DFT-r2SCAN gives Fe diffusion in fcc Al (bulk) (remark: this method missed its lab check) a substitutional Fe energy relative to the most stable Fe site there of 0.00 eV, an energy of substitutional Fe paired with an Al-site vacancy, relative to the lowest-energy Fe state there of 0.72 eV and a ΔE of the Fe interstitial or interstitialcy vs. the most stable Fe configuration there of 1.77 eV.